Calculated properties

When the (110) Mo4Rh5Zn surface [P4/mmm, No. 123] (5.8 Å film) is calculated with PET-MAD-S 1.6 (machine-learned potential), the γ_surf is 2.9 J m⁻².

When the (110) surface of barium metatitanate (BaTiO3) [C2/c, No. 15] (15.1 Å film) is calculated with r²SCAN, the γ_surf is 0.5 J m⁻².